At the HISS level, an ultrathin sheet of trigonal ScAgP2Se6 (#163) (2 layers) shows a CBM depth below vacuum of 3.67 eV.
At the r²SCAN+rVV10 level, tetragonal MgAg2Cu (#119) shows a mean density of states in a window of roughly ±0.2 eV centred on E_F of 0.278 states/eV per atom and an average v_F of 12.73 10⁵ m/s.
At the DFT-HSE06 level, cubic MgIrRhAl (#216) shows a computed electronic band gap of 0.00 eV.
At the DFT-PBEsol level, orthorhombic Sc3GeTe2 (#70) shows a minimum optical phonon frequency ω_min at the Γ point (imaginary modes negative) of 52.40 cm⁻¹.
At the DFT-PBEsol level, the (010) facet of orthorhombic SmOF (samarium oxyfluoride) (#62) (5.6 Å film) shows a maximum atom-resolved spin moment of 4.979 μ_B.
At the vdW-DF3-opt1 level, trigonal Mg2SiO4 (magnesium orthosilicate) (#164) shows a computed largest eigenvalue gap in the neighborhood of the Fermi level of 4.745 eV and a computed HOMO-LUMO gap of 4.745 eV. Experiment gives Mg2SiO4 (forsterite, Pnma) a band gap of 8.7 eV (300 K, normal-incidence specular reflectance).
At the HISS level, RhGeTe (Pbca) shows a computed E_g (direct) of 1.038 eV.
According to DFT (LDA), an ultrathin sheet of triclinic AuGaBrI3 (#1) (2 layers) (remark: doubtful) has an ionisation energy of 6.55 eV.
At the WC level, a neutral vacant As site (Va_As) in orthorhombic Ga4P3As (#36) (32-atom cell) (remark: doubtful: the moment doesn't fit the electron count, so bands are partly filled on this k-mesh) shows a total spin moment per cell of 0.556 μ_B and a maximum atom-resolved spin moment of 0.053 μ_B.
At the N12 level, a neutral Rh-on-Au antisite in Rh5AuIn4 (P4/mmm) (40-atom cell, from the pure elements) (remark: doubtful: it includes the strain energy of another functional's geometry) shows a formation energy of 0.83 eV.
According to r²SCAN+SOC, Au-site Cd (Cd_Au) in orthorhombic AuCu (#51) (1 in 16) has a mean density of states in a window of roughly ±0.4 eV centred on E_F of 0.284 states/eV per atom.
At the DFT-r2SCAN level, a neutral vacant Te site (Va_Te) (site 1 of 2) in rhombohedral Sc8Si3Te4Se (#166) (32-atom cell, from the pure elements) shows a formation energy of 3.82 eV.
According to r²SCAN+rVV10, neutral antisite Al on the Y sublattice (Al_Y) in tetragonal YRhAl5 (#123) (56-atom cell, from the pure elements) (remark: doubtful) has a formation energy of 3.44 eV.
At the r²SCAN+rVV10 level, triclinic CrVMoO7 (#2) shows a maximum atom-resolved spin moment of 2.469 μ_B.
At the PBEsol+DMFT level, W3Mo2 (R-3m) shows a largest long-lived d-shell local moment in the paramagnetic state of 0.071 μ_B, a largest instantaneous d-shell moment m_inst of 1.722 μ_B and an effective mass enhancement of 1.040.
At the PET-OMat-S+D3(BJ) (machine-learned potential) level, neutral antisite Al on the Te sublattice (Al_Te) in tetragonal Al2SnTe (#122) (32-atom cell, from the pure elements) shows a formation energy of 2.73 eV.